V2AlC (space group P63/mmc), K migration by the vacancy mechanism, on Al's site, paired with a vacancy of Al by r²SCAN (remark: this method missed its lab check; diffusion in real samples may be far faster) → activation energy for diffusion including the vacancy formation energy relative to bulk aluminum 3.27 eV
AlSc (space group Pm3̄m), Bi diffusion via vacancies, on Al's site, paired with a vacancy of Al, rich limits set by the pure elements or spontaneous vacancies, ignoring other compounds by r²SCAN (remark: this method missed its lab check; the whole cell distorts, so it may depend on the cell's size; an upper bound; diffusion in real samples may be far faster) → Q with thermal equilibrium vacancies (Sc-rich limit) 2.71 eV, Q with thermal equilibrium vacancies (Al-rich limit) 3.69 eV
tantalum disilicide (TaSi₂) (space group P6₂22), Cd diffusion via vacancies, on Si's site, paired with a vacancy of Si, rich limits set by the pure elements or spontaneous vacancies, ignoring other compounds by optB86b-vdW on r2SCAN geometries (remark: the same calculation in r2SCAN missed its lab check; diffusion in real samples may be far faster) → Q with thermal equilibrium vacancies (Ta-rich limit) 2.09 eV, Q with thermal equilibrium vacancies (Si-rich limit) 2.77 eV
tantalum monocarbide (TaC) (space group Fm3̄m), Rh diffusion via vacancies, on C's site, paired with a vacancy of C, rich limits set by the pure elements or spontaneous vacancies, ignoring other compounds by optB86b-vdW on r2SCAN geometries (remark: the same calculation in r2SCAN missed its lab check; diffusion in real samples may be far faster) → Q with thermal equilibrium vacancies (Ta-rich limit) 2.91 eV, Q with thermal equilibrium vacancies (C-rich limit) 3.50 eV
RhAl (space group Pm-3m), Ir migration by the vacancy mechanism, on Rh's site, paired with a vacancy of Rh, rich limits set by the pure elements or spontaneous vacancies, ignoring other compounds by RPBE on r2SCAN geometries (remark: the same calculation in r2SCAN missed its lab check; diffusion in real samples may be far faster) → Q with thermal equilibrium vacancies (Rh-rich limit) 5.36 eV, Q with thermal equilibrium vacancies (Al-rich limit) 3.77 eV
AlNTi₂ (space group P6₃/mmc), Y diffusion via vacancies, on Al's site, paired with a vacancy of Al by RPBE on r2SCAN geometries (remark: the same calculation in r2SCAN missed its lab check; an upper bound; diffusion in real samples may be far faster) → activation energy for diffusion including the vacancy formation energy relative to bulk aluminum 3.31 eV
platinum dialuminide (PtAl₂) (space group Fm3̄m), Mg diffusion via vacancies, on Al's site, paired with a vacancy of Al, rich limits set by the pure elements or spontaneous vacancies, ignoring other compounds by PBEsol on r2SCAN geometries (remark: the same calculation in r2SCAN missed its lab check; diffusion in real samples may be far faster) → Q with thermal equilibrium vacancies (Pt-rich limit) 2.05 eV, Q with thermal equilibrium vacancies (Al-rich limit) 3.35 eV
tantalum mononitride (TaN) (space group P6̄m2), Zn diffusion via vacancies, on N's site, paired with a vacancy of N, rich limits set by the pure elements or spontaneous vacancies, ignoring other compounds by RPBE on r2SCAN geometries (remark: the same calculation in r2SCAN missed its lab check; may not be converged with the cell's size; diffusion in real samples may be far faster) → Q with thermal equilibrium vacancies (Ta-rich limit) 4.74 eV, Q with thermal equilibrium vacancies (N-rich limit) 6.63 eV
Al₃Ni₂ (space group P3̄m1), Ga diffusion via vacancies, on Al's site, paired with a vacancy of Al, rich limits set by the pure elements or spontaneous vacancies, ignoring other compounds by RPBE on r2SCAN geometries (remark: the same calculation in r2SCAN missed its lab check; an upper bound; diffusion in real samples may be far faster) → Q with thermal equilibrium vacancies (Ni-rich limit) 2.42 eV, Q with thermal equilibrium vacancies (Al-rich limit) 3.41 eV
ZrSi2 (space group Cmcm), Li migration by the vacancy mechanism, on Si's site, paired with a vacancy of Si, axes c < a < b, rich limits set by the pure elements or spontaneous vacancies, ignoring other compounds by r²SCAN (remark: this method missed its lab check; diffusion in real samples may be far faster) → Q with thermal equilibrium vacancies (Zr-rich limit) 1.44 eV, Q with thermal equilibrium vacancies (Si-rich limit) 2.23 eV
tantalum hemicarbide (Ta₂C) (space group P3̄m1), Re diffusion via vacancies, on Ta's site, paired with a vacancy of Ta, rich limits set by the pure elements or spontaneous vacancies, ignoring other compounds by RPBE on r2SCAN geometries (remark: the same calculation in r2SCAN missed its lab check; a structure wasn't relaxed in its final electronic state; diffusion in real samples may be far faster) → Q with thermal equilibrium vacancies (Ta-rich limit) 8.70 eV, Q with thermal equilibrium vacancies (C-rich limit) 7.71 eV
dimolybdenum carbide (Mo₂C) (space group Pbcn), Os diffusion via vacancies, on Mo's site, paired with a vacancy of Mo, axes a < c < b, rich limits set by the pure elements or spontaneous vacancies, ignoring other compounds by RPBE on r2SCAN geometries (remark: the same calculation in r2SCAN missed its lab check; diffusion in real samples may be far faster) → Q with thermal equilibrium vacancies (Mo-rich limit) 4.86 eV, Q with thermal equilibrium vacancies (C-rich limit) 4.59 eV